Relaxed structures from a DFT study of an adatom of Ni on free-standing monolayer GeSe (puckered)

They can include metastable forms and reference structures, such as a clean host or a free molecule. Learned potentials proposed many of the starting structures, and made any amorphous part.

A slab (Ge50NiSe50), relaxed in HSE06:
101
Lattice="18.9911 0 0 0 23.0254 0 0 0 19" pbc="T T F"
Ge 3.882 0.006 8.022
Ge 15.108 0.008 8.021
Ge 7.602 18.318 8.037
Ge 11.389 18.318 8.037
Ge 0 22.946 8.046
Ge 0 4.549 8.108
Ge 3.771 4.582 8.097
Ge 15.22 4.582 8.097
Ge 7.611 4.659 8.063
Ge 11.379 4.659 8.063
Ge 0 9.199 8.122
Ge 3.775 9.197 8.104
Ge 7.571 9.211 8.093
Ge 11.42 9.211 8.093
Ge 15.215 9.197 8.104
Ge 3.778 13.81 8.116
Ge 7.594 13.761 8.088
Ge 11.396 13.761 8.088
Ge 15.212 13.809 8.116
Ge 3.808 18.362 8.095
Ge 15.182 18.362 8.095
Se 1.994 21.279 8.085
Se 16.996 21.28 8.085
Ge 7.613 23.003 8.051
Ge 11.377 23.003 8.051
Se 1.886 2.807 8.239
Se 17.105 2.807 8.239
Se 5.715 2.91 8.156
Se 9.495 2.917 8.169
Se 13.275 2.91 8.156
Se 1.888 7.459 8.231
Se 5.67 7.459 8.204
Se 9.495 7.5 8.18
Se 13.321 7.459 8.204
Se 17.103 7.459 8.231
Se 9.495 12.011 8.193
Se 5.671 12.061 8.205
Se 13.319 12.06 8.205
Ge 0 13.842 8.154
Se 5.707 16.596 8.176
Se 9.495 16.592 8.177
Se 13.284 16.597 8.176
Se 5.73 21.273 8.202
Se 9.495 21.27 8.183
Se 13.26 21.273 8.202
Se 1.88 12.085 8.252
Se 17.111 12.085 8.252
Se 1.854 16.74 8.286
Se 17.137 16.74 8.286
Ge 0 18.579 8.415
Se -0.001 0.469 10.536
Se 3.861 0.575 10.505
Se 7.615 0.598 10.497
Se 11.375 0.598 10.497
Se 15.129 0.576 10.505
Se 7.601 5.193 10.527
Se 11.389 5.193 10.527
Se 7.6 14.319 10.544
Se 11.391 14.319 10.544
Se 3.859 18.92 10.546
Se 7.625 18.918 10.493
Se 11.366 18.919 10.493
Se 15.132 18.922 10.546
Ge 5.75 2.347 10.606
Ge 9.495 2.333 10.623
Ge 13.24 2.347 10.605
Se 0 5.141 10.555
Se 3.789 5.133 10.554
Se 15.202 5.133 10.553
Ge 9.495 6.937 10.637
Se 0 9.762 10.578
Se 3.787 9.764 10.559
Se 7.579 9.753 10.55
Se 11.412 9.752 10.55
Se 15.203 9.764 10.559
Se 0 14.423 10.608
Se 3.799 14.369 10.567
Se 15.191 14.369 10.568
Ge 9.495 16.042 10.645
Ge 5.705 16.077 10.641
Ge 13.285 16.077 10.641
Ge 9.495 20.66 10.63
Ge 2.236 20.927 10.559
Ge 16.752 20.93 10.559
Ge 1.958 2.24 10.686
Ge 17.032 2.24 10.686
Ge 1.893 6.872 10.681
Ge 5.681 6.894 10.656
Ge 13.309 6.893 10.656
Ge 17.097 6.872 10.681
Ge 1.893 11.499 10.7
Ge 5.684 11.497 10.662
Ge 9.495 11.476 10.65
Ge 13.307 11.497 10.663
Ge 17.097 11.499 10.7
Ge 1.923 16.143 10.726
Ge 17.067 16.143 10.727
Ge 5.751 20.64 10.658
Ge 13.24 20.641 10.658
Se 0.001 18.959 10.878
Ni -0.002 21.213 10.979

A slab (Ge50NiSe50, charge -1, net moment 1 μB), relaxed in HSE06:
101
Lattice="18.9911 0 0 0 23.0254 0 0 0 19" pbc="T T F"
Ge 0.022 18.321 7.423
Se 17.029 21.125 7.416
Ge 11.422 13.719 7.532
Ge 15.208 13.72 7.517
Ge 0.009 13.763 7.543
Se 9.523 11.998 7.638
Ge 3.824 13.809 7.577
Ge 7.623 13.781 7.57
Se 1.925 16.609 7.582
Se 5.756 16.583 7.593
Se 9.537 16.583 7.628
Se 13.289 16.612 7.627
Se 17.068 16.637 7.579
Ge 7.639 18.314 7.552
Ge 11.397 18.339 7.553
Ge 15.164 18.379 7.587
Se 1.923 21.227 7.603
Ge 15.209 9.149 7.676
Ge 0.028 9.167 7.694
Ge 3.816 9.17 7.693
Ge 7.616 9.162 7.673
Ge 11.392 9.156 7.667
Se 13.325 11.981 7.656
Se 17.11 12.001 7.665
Se 1.925 12.058 7.689
Se 5.703 12.058 7.688
Ge 3.846 18.38 7.697
Ge 15.202 22.975 7.681
Ge 11.418 4.537 7.847
Se 5.712 7.439 7.85
Se 13.299 7.426 7.824
Se 9.481 21.279 7.803
Se 13.279 21.282 7.774
Ge 3.793 22.995 7.794
Ge 7.538 22.963 7.808
Ge 11.376 23.013 7.755
Ge 3.742 4.522 7.93
Ge 7.572 4.542 7.862
Ge 15.267 4.549 7.91
Se 1.921 7.444 7.892
Se 9.499 7.421 7.859
Se 17.126 7.439 7.869
Se 5.658 21.229 7.903
Se 9.49 2.826 7.982
Se 13.342 2.834 8.015
Ge 0.02 4.564 7.987
Ge 18.929 22.74 8.025
Se 5.667 2.826 8.052
Se 1.857 2.815 8.274
Se 17.149 2.849 8.264
Ge 17.191 20.593 9.818
Se 18.974 18.873 9.864
Se 7.631 14.319 10.001
Se 11.434 14.29 9.98
Se 15.209 14.34 9.959
Se 3.804 14.418 10.019
Se 18.979 14.352 9.976
Ge 1.897 16.122 10.046
Ge 17.089 16.086 10.041
Se 7.659 18.807 10.025
Se 11.402 18.87 10.016
Ge 1.428 20.994 10.026
Se 0.024 9.833 10.12
Se 3.821 9.838 10.116
Se 7.612 9.835 10.097
Se 11.404 9.811 10.093
Se 15.207 9.792 10.106
Ge 13.303 11.527 10.132
Ge 17.098 11.545 10.142
Ge 9.511 11.574 10.114
Ge 9.519 16.009 10.093
Ge 13.307 16.059 10.078
Ge 5.683 16.203 10.076
Se 3.88 18.632 10.146
Se 15.165 18.877 10.058
Se 11.393 0.444 10.233
Se 15.267 0.36 10.186
Ge 1.923 11.573 10.158
Ge 5.727 11.576 10.154
Ge 9.498 20.565 10.219
Ge 13.296 20.599 10.208
Se 3.741 0.418 10.295
Se 7.602 0.445 10.277
Se 7.604 5.198 10.285
Se 11.409 5.193 10.268
Se 3.837 5.292 10.334
Se 15.182 5.309 10.313
Ge 9.51 6.915 10.332
Ge 5.749 6.987 10.324
Ge 13.262 6.994 10.3
Ge 5.646 20.398 10.317
Ge 13.367 2.078 10.42
Ge 9.495 2.184 10.416
Se 0.018 5.302 10.382
Ge 1.937 7.023 10.376
Ge 17.09 7.031 10.354
Ni 18.57 22.525 10.41
Ge 5.663 2.116 10.475
Ge 16.819 2.448 10.732
Ge 2.173 2.464 10.748
Se 18.981 1.461 11.584

A slab (Ge50NiSe50, charge -1, net moment 1 μB), relaxed in HSE06:
101
Lattice="18.9911 0 0 0 23.0254 0 0 0 19" pbc="T T F"
Ge 18.978 18.337 7.418
Se 1.972 21.14 7.428
Ge 3.793 13.735 7.506
Ge 7.579 13.734 7.521
Ge 0.001 13.777 7.532
Ge 11.362 18.332 7.549
Se 5.676 11.995 7.644
Se 9.478 12.011 7.627
Ge 11.379 13.794 7.558
Ge 15.178 13.821 7.564
Se 5.711 16.631 7.623
Se 9.463 16.601 7.621
Se 13.244 16.599 7.583
Se 17.074 16.624 7.573
Se 1.933 16.653 7.57
Ge 3.835 18.397 7.587
Ge 7.603 18.358 7.553
Se 17.079 21.242 7.609
Ge 3.793 9.16 7.671
Ge 7.61 9.167 7.661
Ge 11.386 9.173 7.666
Ge 15.186 9.18 7.685
Ge 18.974 9.176 7.686
Se 1.891 12.015 7.654
Se 13.298 12.07 7.677
Se 17.077 12.07 7.677
Ge 15.154 18.395 7.691
Ge 3.798 22.989 7.69
Ge 7.625 0.002 7.764
Se 5.703 7.439 7.823
Se 13.289 7.45 7.845
Se 5.722 21.297 7.779
Se 9.52 21.294 7.808
Ge 11.464 22.977 7.815
Ge 15.209 23.01 7.801
Ge 7.584 4.548 7.851
Ge 15.259 4.534 7.932
Ge 3.738 4.562 7.914
Ge 11.43 4.552 7.866
Se 1.877 7.449 7.867
Se 9.503 7.433 7.857
Se 17.081 7.454 7.888
Se 13.344 21.244 7.908
Se 5.662 2.846 8.024
Se 9.511 2.837 7.991
Ge 18.984 4.578 7.99
Ge 0.071 22.754 8.043
Se 13.334 2.838 8.059
Se 17.146 2.828 8.275
Se 1.855 2.863 8.266
Ge 1.809 20.599 9.826
Se 3.792 14.352 9.948
Se 0.026 18.878 9.861
Se 7.567 14.302 9.969
Se 11.371 14.333 9.989
Se 0.022 14.365 9.964
Se 15.197 14.428 10.006
Ge 1.912 16.099 10.031
Ge 17.103 16.134 10.036
Se 11.342 18.816 10.023
Se 7.598 18.881 10.018
Ge 17.572 20.998 10.031
Se 3.795 9.808 10.099
Se 7.598 9.828 10.085
Se 18.978 9.848 10.111
Se 11.39 9.85 10.088
Se 15.181 9.853 10.108
Ge 5.698 11.544 10.121
Ge 1.903 11.561 10.131
Ge 9.491 11.59 10.103
Ge 13.275 11.591 10.143
Ge 17.079 11.588 10.146
Ge 9.482 16.022 10.084
Ge 5.694 16.07 10.071
Ge 13.317 16.212 10.066
Se 15.119 18.641 10.142
Se 3.834 18.89 10.06
Se 3.738 0.375 10.196
Se 7.61 0.456 10.243
Ge 5.705 20.611 10.212
Ge 9.504 20.576 10.222
Se 15.263 0.434 10.302
Se 11.401 0.456 10.285
Se 7.593 5.211 10.271
Se 11.398 5.215 10.287
Se 3.821 5.325 10.316
Se 15.164 5.308 10.335
Ge 9.492 6.933 10.332
Ge 5.741 7.011 10.3
Ge 13.253 7.004 10.321
Ge 13.355 20.408 10.319
Ge 5.638 2.093 10.43
Ge 9.508 2.195 10.425
Se 18.985 5.316 10.385
Ge 1.912 7.046 10.353
Ge 17.066 7.038 10.374
Ni 0.428 22.526 10.428
Ge 13.339 2.129 10.482
Ge 2.185 2.463 10.733
Ge 16.831 2.482 10.749
Se 0.022 1.475 11.582

A slab (Ge50NiSe50, charge -2), relaxed in HSE06:
101
Lattice="18.9911 0 0 0 23.0254 0 0 0 19" pbc="T T F"
Ge 7.591 13.75 7.418
Ge 11.403 13.75 7.418
Ge 7.633 18.289 7.438
Ge 11.363 18.29 7.438
Se 5.645 12.05 7.533
Se 9.497 11.97 7.456
Se 13.349 12.05 7.533
Ge 0.001 13.833 7.462
Ge 3.788 13.831 7.458
Ge 15.205 13.832 7.459
Se 9.498 16.536 7.5
Se 5.743 16.581 7.461
Se 13.252 16.582 7.462
Se 1.901 16.703 7.51
Se 17.093 16.703 7.51
Ge 0.001 18.467 7.481
Se 1.966 21.197 7.501
Se 17.029 21.198 7.5
Ge 0.001 9.187 7.603
Ge 3.784 9.183 7.583
Ge 7.594 9.218 7.569
Ge 11.4 9.218 7.569
Ge 15.21 9.182 7.584
Se 1.895 12.086 7.575
Se 17.099 12.086 7.575
Ge 3.844 18.413 7.617
Ge 15.151 18.414 7.617
Se 5.691 7.466 7.738
Se 9.497 7.495 7.749
Se 13.303 7.466 7.739
Se 9.497 21.285 7.734
Ge 3.812 22.961 7.696
Ge 7.561 22.968 7.735
Ge 11.434 22.967 7.734
Ge 15.182 22.961 7.691
Ge 7.581 4.577 7.785
Ge 11.413 4.578 7.786
Se 1.884 7.458 7.795
Se 17.11 7.458 7.796
Se 5.697 21.224 7.819
Se 13.298 21.223 7.815
Se 9.497 2.86 7.937
Ge 0.002 4.55 7.936
Ge 3.731 4.551 7.868
Ge 15.263 4.553 7.869
Se 5.675 2.875 7.984
Se 13.319 2.877 7.984
Ge 0.003 22.796 7.979
Se 1.863 2.837 8.237
Se 17.132 2.838 8.238
Se 7.59 14.25 9.85
Ge 9.498 11.657 9.94
Se 11.405 14.251 9.85
Se 0.001 14.399 9.89
Se 3.788 14.439 9.896
Se 15.207 14.439 9.897
Ge 5.677 16.194 9.94
Ge 13.318 16.195 9.942
Se 7.66 18.786 9.913
Se 11.336 18.787 9.914
Se 0.002 18.93 9.922
Se 0.002 9.88 10.02
Se 3.789 9.855 9.999
Se 7.587 9.886 9.982
Se 11.407 9.886 9.982
Se 15.206 9.854 10
Ge 1.906 11.607 10.04
Ge 5.692 11.606 10.006
Ge 13.302 11.606 10.006
Ge 17.089 11.607 10.04
Ge 9.498 15.927 9.963
Ge 1.891 16.175 9.959
Ge 17.103 16.175 9.959
Ge 1.526 20.991 9.977
Ge 17.468 20.994 9.976
Se 3.928 18.613 10.072
Se 15.068 18.616 10.072
Ge 9.498 20.523 10.133
Se 3.787 0.416 10.2
Se 15.208 0.416 10.195
Se 7.612 0.459 10.2
Se 11.384 0.46 10.199
Se 7.604 5.279 10.194
Se 11.39 5.279 10.195
Ge 9.497 7.008 10.224
Ge 5.731 7.051 10.214
Ge 13.263 7.051 10.215
Ge 5.68 20.39 10.23
Ge 13.315 20.392 10.227
Se 0.002 5.331 10.316
Se 3.825 5.343 10.259
Se 15.17 5.343 10.261
Ge 1.915 7.059 10.281
Ge 17.08 7.059 10.282
Ni 0.003 22.692 10.264
Ge 5.668 2.123 10.397
Ge 13.328 2.124 10.397
Ge 9.498 2.192 10.364
Ge 2.19 2.438 10.708
Ge 16.805 2.438 10.708
Se 0.002 1.509 11.582

A slab (Ge50NiSe50, charge +2), relaxed in rev-vdW-DF2:
101
Lattice="19.7983 0 0 0 21.4263 0 0 0 19" pbc="T T F"
Se 2.106 19.749 7.785
Se 17.696 19.749 7.783
Se 1.983 15.426 8.044
Se 17.819 15.426 8.042
Ge 3.947 17.179 8.037
Ge 15.855 17.181 8.036
Se 5.986 19.778 8.024
Se 13.815 19.778 8.023
Ge 4.056 0.148 8.054
Ge 7.955 0.106 8.099
Ge 11.846 0.106 8.098
Ge 15.744 0.149 8.052
Se 5.912 2.591 8.095
Se 9.901 2.644 8.094
Se 13.889 2.591 8.094
Se 1.991 11.125 8.135
Se 5.976 11.108 8.147
Se 13.826 11.108 8.146
Se 17.811 11.125 8.135
Se 5.936 15.437 8.073
Se 9.901 15.424 8.083
Se 13.866 15.438 8.071
Ge 0.002 17.211 8.125
Ge 7.926 17.184 8.087
Ge 11.876 17.185 8.087
Se 9.9 19.753 8.067
Se 1.933 2.54 8.197
Se 17.87 2.539 8.197
Ge 0.002 4.346 8.238
Ge 3.903 4.339 8.209
Ge 15.899 4.338 8.207
Ge 7.923 4.392 8.229
Ge 11.879 4.392 8.229
Se 9.901 6.781 8.184
Se 1.983 6.873 8.175
Se 5.95 6.865 8.162
Se 13.852 6.865 8.162
Se 17.819 6.873 8.174
Ge 0.002 8.639 8.23
Ge 3.948 8.639 8.235
Ge 7.914 8.608 8.239
Ge 11.887 8.607 8.238
Ge 15.854 8.639 8.234
Se 9.901 11.158 8.171
Ge 0.002 12.893 8.155
Ge 3.976 12.877 8.155
Ge 7.922 12.904 8.185
Ge 11.88 12.904 8.184
Ge 15.826 12.877 8.154
Ge 0.001 21.296 8.463
Ge 2.281 19.557 10.256
Ge 17.52 19.56 10.254
Ge 6.016 19.398 10.543
Ge 13.786 19.398 10.542
Se 3.878 0.339 10.643
Se 15.923 0.339 10.641
Se 7.921 0.478 10.642
Se 11.88 0.478 10.641
Ge 5.983 2.213 10.588
Ge 13.818 2.213 10.587
Ge 9.901 2.255 10.612
Ge 1.994 15.094 10.577
Ge 5.931 15.061 10.594
Ge 9.901 15.082 10.612
Ge 13.871 15.063 10.592
Ge 17.807 15.094 10.575
Se 0.001 17.538 10.631
Se 7.92 17.587 10.617
Se 11.881 17.587 10.617
Se 3.933 17.674 10.59
Se 15.869 17.675 10.589
Ge 9.901 19.348 10.584
Ni 0.001 19.873 10.645
Ge 2.043 2.26 10.726
Ge 17.759 2.259 10.725
Se 3.961 4.741 10.727
Se 15.841 4.741 10.726
Ge 9.901 6.433 10.705
Ge 1.977 6.503 10.704
Ge 5.924 6.497 10.689
Ge 13.879 6.497 10.688
Ge 17.824 6.503 10.704
Se 0.001 9.024 10.746
Ge 1.983 10.786 10.672
Ge 5.949 10.768 10.682
Ge 9.901 10.754 10.697
Ge 13.853 10.768 10.681
Ge 17.818 10.786 10.671
Se 0.002 13.332 10.665
Se 3.97 13.288 10.666
Se 7.909 13.327 10.709
Se 11.894 13.328 10.709
Se 15.831 13.289 10.665
Se 0.001 4.725 10.757
Se 7.886 4.674 10.767
Se 11.916 4.674 10.767
Se 3.966 9.018 10.753
Se 7.932 8.99 10.755
Se 11.87 8.99 10.754
Se 15.836 9.018 10.752
Se 0.001 0.642 11.217

A slab (Ge50NiSe50, charge +1, net moment 1 μB), relaxed in r2SCAN+rVV10:
101
Lattice="18.8253 0 0 0 23.1651 0 0 0 19" pbc="T T F"
Ge 18.822 23.117 7.92
Ge 3.849 0.019 8.013
Ge 14.977 0.015 8.014
Se 1.944 21.413 7.973
Se 16.88 21.409 7.978
Ge 7.568 0.007 8.065
Ge 11.258 0.006 8.066
Ge 3.772 18.489 8.127
Ge 7.534 18.455 8.103
Ge 11.289 18.454 8.104
Ge 15.051 18.488 8.129
Se 9.413 2.928 8.245
Ge 0 4.602 8.201
Ge 3.752 4.615 8.178
Ge 7.522 4.648 8.174
Ge 11.305 4.649 8.175
Ge 15.073 4.615 8.179
Ge 0.001 9.233 8.241
Ge 3.756 9.232 8.237
Ge 7.528 9.222 8.231
Ge 11.299 9.222 8.23
Ge 15.07 9.232 8.237
Ge 0 13.866 8.232
Ge 3.752 13.854 8.22
Ge 7.522 13.856 8.224
Ge 11.302 13.855 8.224
Ge 15.073 13.853 8.219
Se 5.691 21.433 8.177
Se 9.412 21.421 8.219
Se 13.134 21.431 8.18
Se 1.878 2.858 8.314
Se 5.64 2.888 8.255
Se 13.185 2.889 8.256
Se 16.947 2.859 8.315
Se 9.411 16.728 8.295
Se 5.63 16.756 8.315
Se 13.192 16.754 8.314
Ge -0.001 18.629 8.329
Se 1.879 7.499 8.371
Se 5.64 7.498 8.363
Se 9.413 7.485 8.359
Se 13.187 7.498 8.363
Se 16.948 7.499 8.37
Se 1.871 12.133 8.393
Se 5.638 12.132 8.377
Se 9.412 12.138 8.384
Se 13.187 12.131 8.376
Se 16.954 12.133 8.393
Se 1.851 16.848 8.378
Se 16.973 16.847 8.378
Se -0.002 0.511 10.433
Ge 2.114 21.018 10.404
Ge 16.719 21.002 10.411
Se 3.768 0.469 10.516
Se 15.055 0.47 10.517
Se 7.546 0.581 10.534
Se 11.278 0.581 10.535
Se 7.542 19.109 10.547
Se 11.281 19.108 10.548
Se 3.759 5.146 10.645
Se 15.067 5.146 10.646
Se 3.798 19.213 10.579
Se 15.024 19.206 10.582
Ge 1.942 2.223 10.742
Ge 16.88 2.223 10.743
Ge 5.66 2.269 10.691
Ge 9.413 2.328 10.694
Ge 13.166 2.268 10.692
Se 0.001 5.15 10.657
Se 7.521 5.148 10.651
Se 11.306 5.149 10.651
Se 0 9.804 10.702
Se 3.762 9.808 10.697
Se 7.529 9.802 10.688
Se 11.297 9.802 10.688
Se 15.064 9.808 10.697
Se 0 14.504 10.688
Se 3.757 14.473 10.672
Se 7.521 14.478 10.678
Se 11.301 14.477 10.678
Se 15.066 14.472 10.671
Ge 9.412 20.838 10.683
Ge 5.745 20.898 10.651
Ge 13.08 20.896 10.654
Ge 1.882 6.883 10.819
Ge 5.64 6.883 10.813
Ge 9.413 6.877 10.811
Ge 13.187 6.883 10.813
Ge 16.945 6.884 10.818
Ge 5.646 11.534 10.837
Ge 9.413 11.529 10.839
Ge 13.18 11.534 10.836
Ge 1.892 16.215 10.834
Ge 5.636 16.198 10.785
Ge 9.411 16.202 10.774
Ge 13.187 16.196 10.785
Ge 16.931 16.213 10.834
Se 18.818 19.185 10.811
Ge 1.879 11.535 10.852
Ge 16.946 11.535 10.851
Ni 0.005 21.487 11.08

A slab (Ge50NiSe50, charge +1, net moment 1 μB), relaxed in rev-vdW-DF2:
101
Lattice="19.7983 0 0 0 21.4263 0 0 0 19" pbc="T T F"
Se 2.103 19.714 7.788
Se 17.693 19.715 7.787
Se 5.95 15.411 7.942
Se 13.848 15.411 7.943
Ge 4.035 0.113 8.014
Ge 7.943 0.084 8.026
Ge 11.853 0.085 8.026
Ge 15.761 0.114 8.013
Se 5.919 2.588 8.014
Se 9.898 2.625 8
Se 13.878 2.587 8.014
Se 9.899 6.816 8.041
Se 5.937 6.86 8.03
Se 13.861 6.86 8.03
Se 1.977 11.132 8.016
Se 5.944 11.117 8.008
Se 9.899 11.135 8.008
Se 13.854 11.116 8.008
Se 17.821 11.131 8.016
Ge 3.959 12.883 8.038
Ge 7.913 12.887 8.048
Ge 11.885 12.887 8.047
Ge 15.839 12.882 8.038
Se 1.974 15.446 7.974
Se 9.899 15.404 7.953
Se 17.823 15.446 7.974
Ge 3.961 17.174 7.985
Ge 7.929 17.162 7.986
Ge 11.869 17.162 7.985
Ge 15.836 17.174 7.984
Se 9.898 19.74 7.97
Se 5.978 19.752 7.963
Se 13.818 19.753 7.961
Ge 3.9 4.313 8.116
Ge 15.897 4.313 8.116
Ge 7.915 4.374 8.104
Ge 11.882 4.373 8.104
Se 1.974 6.853 8.066
Se 17.823 6.852 8.066
Ge 0 8.616 8.111
Ge 3.942 8.619 8.103
Ge 7.914 8.609 8.088
Ge 11.884 8.609 8.088
Ge 15.856 8.619 8.103
Ge -0.001 12.902 8.055
Ge 0 17.238 8.067
Se 1.937 2.514 8.15
Se 17.86 2.514 8.151
Ge 0 4.304 8.164
Ge -0.001 21.241 8.432
Ge 2.283 19.5 10.286
Ge 17.512 19.504 10.285
Ge 5.978 2.197 10.514
Ge 9.898 2.236 10.517
Ge 13.819 2.197 10.514
Ge 1.978 10.779 10.545
Ge 5.944 10.766 10.537
Ge 9.899 10.763 10.531
Ge 13.854 10.766 10.537
Ge 17.819 10.779 10.545
Ge 9.899 15.037 10.481
Ge 1.993 15.081 10.496
Ge 5.93 15.052 10.463
Ge 13.867 15.051 10.463
Ge 17.804 15.081 10.496
Se 4.013 17.577 10.529
Se 7.941 17.551 10.515
Se 11.856 17.552 10.515
Se 15.784 17.58 10.528
Ge 6.017 19.336 10.477
Ge 9.898 19.322 10.483
Ge 13.779 19.338 10.475
Se 3.938 0.372 10.588
Se 15.859 0.371 10.588
Se 7.929 0.46 10.56
Se 11.867 0.46 10.56
Se 3.971 4.747 10.628
Se 7.901 4.705 10.632
Se 11.896 4.704 10.631
Se 15.826 4.746 10.628
Ge 1.98 6.494 10.593
Ge 5.935 6.503 10.553
Ge 9.899 6.461 10.562
Ge 13.862 6.502 10.553
Ge 17.818 6.493 10.593
Se 0 9.019 10.625
Se 3.961 9.016 10.619
Se 7.923 8.999 10.603
Se 11.875 9 10.603
Se 15.837 9.015 10.619
Se -0.001 13.32 10.567
Se 3.962 13.292 10.551
Se 7.913 13.292 10.568
Se 11.884 13.291 10.568
Se 15.835 13.291 10.551
Se 0.001 17.586 10.569
Ni -0.002 19.95 10.602
Ge 2.065 2.254 10.681
Ge 17.732 2.253 10.681
Se 0 4.722 10.675
Se -0.001 0.692 11.213

A slab (Ge50NiSe50), relaxed in rev-vdW-DF2:
101
Lattice="19.7983 0 0 0 21.4263 0 0 0 19" pbc="T T F"
Se 5.96 15.393 7.846
Se 13.838 15.391 7.845
Se 2.105 19.698 7.8
Se 17.697 19.696 7.808
Se 5.928 2.584 7.942
Se 9.901 2.601 7.923
Se 13.871 2.583 7.944
Se 5.93 6.849 7.899
Se 9.899 6.847 7.903
Se 13.869 6.85 7.9
Ge 7.917 8.613 7.944
Ge 11.883 8.613 7.944
Se 1.969 11.138 7.9
Se 5.911 11.131 7.875
Se 9.899 11.107 7.851
Se 13.887 11.131 7.875
Se 17.831 11.139 7.899
Ge 3.944 12.894 7.936
Ge 7.907 12.871 7.921
Ge 11.891 12.871 7.921
Ge 15.855 12.893 7.936
Se 9.899 15.389 7.851
Se 1.96 15.474 7.92
Se 17.839 15.473 7.919
Ge 7.932 17.143 7.913
Ge 11.867 17.142 7.914
Se 5.975 19.731 7.93
Se 9.901 19.726 7.911
Se 13.827 19.729 7.933
Ge 4.029 0.088 7.979
Ge 7.939 0.062 7.974
Ge 11.864 0.061 7.975
Ge 15.774 0.085 7.984
Ge 3.906 4.296 8.025
Ge 15.893 4.296 8.026
Ge 7.918 4.354 7.988
Ge 11.884 4.353 7.988
Se 1.97 6.837 7.95
Se 17.829 6.837 7.951
Ge 0.001 8.596 7.986
Ge 3.943 8.599 7.968
Ge 15.857 8.599 7.968
Ge 0.001 12.91 7.961
Ge 3.972 17.175 7.955
Ge 15.826 17.173 7.957
Ge 0 17.272 8.031
Se 1.946 2.498 8.1
Se 17.853 2.498 8.099
Ge 0 4.272 8.081
Ge 0.001 21.23 8.395
Ge 2.274 19.473 10.323
Ge 17.541 19.457 10.332
Ge 5.985 2.199 10.449
Ge 9.902 2.219 10.441
Ge 5.948 6.513 10.42
Ge 9.9 6.487 10.425
Ge 13.851 6.513 10.42
Ge 1.977 10.771 10.42
Ge 5.942 10.764 10.398
Ge 9.899 10.773 10.373
Ge 13.857 10.764 10.398
Ge 17.823 10.771 10.42
Se 7.921 13.25 10.437
Se 11.876 13.249 10.436
Ge 5.927 15.04 10.367
Ge 9.9 14.981 10.375
Ge 13.873 15.04 10.367
Ge 1.994 15.065 10.431
Ge 17.805 15.064 10.43
Se 7.959 17.516 10.442
Se 11.84 17.515 10.442
Ge 6.02 19.274 10.44
Ge 9.901 19.293 10.42
Ge 13.783 19.271 10.443
Se 3.971 0.401 10.539
Se 7.938 0.45 10.498
Se 11.863 0.448 10.499
Se 15.827 0.402 10.541
Ge 13.819 2.196 10.453
Se 7.915 4.732 10.506
Se 11.884 4.734 10.506
Se 3.98 4.758 10.53
Se 15.819 4.758 10.531
Ge 1.985 6.496 10.475
Ge 17.814 6.496 10.476
Se 0.001 9.014 10.499
Se 3.958 9.012 10.482
Se 7.914 9.008 10.457
Se 11.885 9.008 10.457
Se 15.841 9.013 10.483
Se 0.001 13.301 10.475
Se 3.949 13.291 10.454
Se 15.85 13.291 10.454
Se 4.07 17.496 10.485
Se 15.727 17.487 10.487
Se 19.793 17.654 10.536
Ge 2.092 2.268 10.63
Ge 17.707 2.267 10.63
Se 0.001 4.736 10.581
Ni 0.009 20.048 10.561
Se 0.001 0.761 11.2

A slab (Ge50NiSe50, charge -1, net moment 1 μB), relaxed in r2SCAN+rVV10:
101
Lattice="18.8253 0 0 0 23.1651 0 0 0 19" pbc="T T F"
Se 1.974 21.241 7.431
Ge 18.805 18.425 7.544
Ge 0.008 13.845 7.689
Ge 3.768 13.804 7.66
Ge 7.517 13.816 7.693
Ge 11.293 13.868 7.728
Ge 15.049 13.883 7.73
Se 16.925 16.709 7.738
Se 1.921 16.75 7.719
Ge 7.544 18.446 7.676
Ge 11.277 18.431 7.683
Ge 3.799 18.5 7.695
Ge 3.781 23.072 7.698
Ge 3.761 9.203 7.814
Ge 7.548 9.212 7.805
Ge 11.288 9.216 7.814
Ge 15.063 9.222 7.834
Ge 18.813 9.218 7.83
Se 1.882 12.087 7.837
Se 5.639 12.069 7.83
Se 9.405 12.101 7.828
Se 5.66 16.729 7.784
Se 9.393 16.696 7.787
Se 13.15 16.709 7.757
Ge 15.045 18.506 7.817
Se 5.7 21.401 7.849
Se 16.949 21.413 7.784
Ge 7.578 23.136 7.817
Ge 7.521 4.563 7.933
Se 13.184 12.134 7.874
Se 16.934 12.14 7.864
Se 9.45 21.403 7.912
Ge 11.371 23.091 7.888
Ge 15.082 23.141 7.893
Ge 15.123 4.537 8.006
Ge 3.719 4.575 7.98
Ge 11.33 4.575 7.954
Se 1.864 7.49 8.014
Se 5.659 7.488 7.969
Se 9.421 7.476 8.004
Se 13.178 7.497 7.988
Se 16.939 7.495 8.039
Se 13.235 21.37 8.015
Se 5.618 2.857 8.09
Se 9.433 2.859 8.072
Se 13.212 2.855 8.145
Ge 18.816 4.576 8.053
Ge 0.13 22.935 8.148
Se 16.998 2.814 8.32
Se 1.848 2.87 8.298
Ge 1.74 20.771 9.846
Se 0.033 18.993 9.978
Se 3.764 14.447 10.095
Se 7.505 14.412 10.138
Se 0.03 14.464 10.116
Se 7.531 19.012 10.133
Se 11.258 18.955 10.149
Se 3.685 0.346 10.213
Se 3.766 9.85 10.245
Se 7.537 9.871 10.235
Se 11.292 9.883 10.243
Se 11.291 14.449 10.155
Se 15.068 14.519 10.166
Ge 1.901 16.2 10.186
Ge 5.641 16.17 10.233
Ge 16.963 16.227 10.202
Ge 13.206 16.3 10.236
Se 3.777 19.074 10.155
Ge 17.475 21.174 10.224
Se 7.543 0.458 10.294
Se 15.057 9.888 10.262
Se 18.82 9.889 10.258
Ge 1.893 11.602 10.31
Ge 5.649 11.587 10.303
Ge 9.412 11.623 10.297
Ge 13.167 11.62 10.335
Ge 16.938 11.626 10.329
Ge 9.405 16.134 10.254
Se 15.038 18.829 10.256
Ge 9.428 20.702 10.338
Ge 5.663 20.76 10.298
Se 11.298 0.465 10.356
Se 15.116 0.455 10.397
Se 7.524 5.201 10.366
Se 11.3 5.218 10.387
Se 3.793 5.308 10.398
Se 15.035 5.297 10.421
Ge 5.691 6.998 10.438
Ge 13.259 20.557 10.436
Ni 0.485 22.623 10.425
Ge 5.574 2.071 10.488
Ge 9.418 2.198 10.505
Se -0.001 5.275 10.468
Ge 9.405 6.928 10.471
Ge 1.895 7.015 10.49
Ge 13.144 7 10.456
Ge 16.928 7.01 10.514
Ge 13.204 2.149 10.576
Ge 2.157 2.413 10.764
Ge 16.689 2.471 10.797
Se 0.017 1.369 11.569
